When K3CeNp2O9 [Cm] is calculated with r2SCAN shifted to the HSE06 gap, the refractive index at 589 nm (at 27° from a) is 2.09, the refractive index at 589 nm (at 27° from c) is 2.14 and the refractive index at 589 nm (along b) is 2.14.

When Pb2MnO2Cl2 [C2/m] is calculated with r2SCAN+U+rVV10, the volume is 20 Å³/atom.

When PuFePbO₆ [#163] is calculated with r2SCAN+U, the hole mass (in the ab plane) is 6.2 m_e and the hole mass (along c) is 1.4 m_e.

We ran DFT (r2SCAN) on CsPo₂O₆ [#227] and found that its elastic constant (C11) is 158 GPa, its elastic constant (C12) is 55.7 GPa and its elastic constant (C44) is 63.6 GPa.

We ran r2SCAN+rVV10 on Bi₁₂Rh₄Ca [#204] and found that its mean Bader charge (Ca) is 1.39 e, its mean Bader charge (Rh) is -0.59 e and its mean Bader charge (Bi) is 0.08 e.

We ran hybrid DFT (HSE06) on HfTe [#187] and found that its calculated band gap with spin-orbit coupling is 0.00 eV.

When Ce2TeS2 [P-3m1] is calculated with r2SCAN+rVV10, the field gradient Vzz (Te) is 0.15 ×10²¹ V/m², the field gradient's asymmetry (Te) is 0.00, the field gradient Vzz (S) is -0.80 ×10²¹ V/m², the field gradient's asymmetry (S) is 0.00, the quadrupole coupling size (S) is 1.35 MHz and the highest NQR line (S) is 0.675 MHz.

We ran r2SCAN+rVV10 on C14H20N6NiS4 [P-1] and found that its mean Bader basin volume (Ni) is 13.1 Å³, its mean Bader basin volume (C) is 9.9 Å³, its mean Bader basin volume (N) is 17.7 Å³, its mean Bader basin volume (H) is 5.8 Å³ and its mean Bader basin volume (S) is 27.2 Å³.

When FeCu₂KCl₆ [#2] is calculated with r2SCAN+U+rVV10, the site moments (Fe) is 3.57 μB.

When C19H16N2O4 [P1] is calculated with r2SCAN+rVV10, the nearest neighbours (H–O) is 1.00 Å, the nearest neighbours (C–H) is 1.08 Å, the nearest neighbours (C–O) is 1.25 Å, the nearest neighbours (C–N) is 1.34 Å and the nearest neighbours (C–C) is 1.35 Å.

We ran r2SCAN+rVV10 on C₁₀H₁₄N₈NiO₂ [#12] and found that its nearest neighbours (C–H) is 1.09 Å, its nearest neighbours (C–N) is 1.17 Å, its nearest neighbours (C–O) is 1.25 Å and its nearest neighbours (Ni–N) is 2.04 Å.

We ran r2SCAN+rVV10 on ScCaRbCl₆ [#163] and found that its mean Bader charge (Rb) is 0.89 e, its mean Bader charge (Ca) is 1.60 e, its mean Bader charge (Sc) is 2.03 e and its mean Bader charge (Cl) is -0.75 e.